Computed values

Calculations on a C atom (bonded to 3 H and N; one of 3 alike) of intact adsorbed NMe3 on amorphous SiO2 after drying, with 1.4 free OH/nm² and exposed, strained Si centers (surface coverage 0.69 nm⁻²) with PBEsol ΔSCF on r2SCAN+rVV10 geometries (remark: its lab check passed, but had no case like this; one small patch, and a learned potential made the glass; the surface is metastable, as it has a lower form) yield a core-level C 1s binding energy (from the vacuum level of the adsorbate-free surface, calibrated to one measured line) of 292.30 eV.
With r2SCAN ΔSCF on r2SCAN+rVV10 geometries, we obtain for a C atom (in C3H9Si; bonded to 3 H and Si, and to Ru of the surface; one of 2 alike) of reacted SiMe3Cl (split into C3H9Si (on Ru) and Cl (on Ru)) on adsorbate-free Ru(0001) (surface coverage 0.99 nm⁻²) (remark: its lab check passed, but had no case like this; other products may be lower) a core-level C 1s binding energy (from the Fermi level, calibrated to one measured line) of 283.61 eV.
With PBEsol ΔSCF on r2SCAN+rVV10 geometries, we obtain for a C atom (bonded to 3 H and F) of intact adsorbed CH3F on Si(100)-p(2×2) (clean, buckled dimers) (surface coverage 0.85 nm⁻²) (remark: less sure, as electrons probably drifted into a level that the hole pulls down) a core-level C 1s binding energy (from the vacuum level of the adsorbate-free surface, calibrated to one measured line) of 292.12 eV.
With RPBE ΔSCF on r2SCAN+rVV10 geometries, we obtain for a C atom (in C4H10Al; bonded to 2 H, C and Al) of reacted AlEt3 (split into C4H10Al (on Ir and O) and C2H5 (on O)) on Ir(111) surface with a 1/4 ML (2×2) oxygen overlayer in fcc hollow sites (surface coverage 0.98 nm⁻²) (remark: its lab check passed, but had no case like this; other products may be lower) a core-level C 1s binding energy (from the Fermi level, calibrated to one measured line) of 283.19 eV.
Calculations on a C atom (in C5MoO5; bonded to O and Mo, and to 3 Mo of the surface; one of 3 alike) of the adsorbed product of the step Mo(CO)6 → Mo(CO)5* + CO* on adsorbate-free Mo(110) (surface coverage 0.89 nm⁻²) with r2SCAN ΔSCF on r2SCAN+rVV10 geometries (remark: its lab check passed, but had no case like this; the product may have lower forms) yield a core-level C 1s binding energy (from the Fermi level, calibrated to one measured line) of 284.57 eV.
Calculations on a C atom (bonded to 2 H, C and Al, and to Hf of the surface) of intact adsorbed AlEt3 on clean m-HfO2(-111) (surface coverage 0.76 nm⁻²) with HSE06 ΔSCF on r2SCAN+rVV10 geometries (remark: its lab check passed, but had no case like this) yield a core-level C 1s binding energy (from the vacuum level of the adsorbate-free surface, calibrated to one measured line) of 288.79 eV.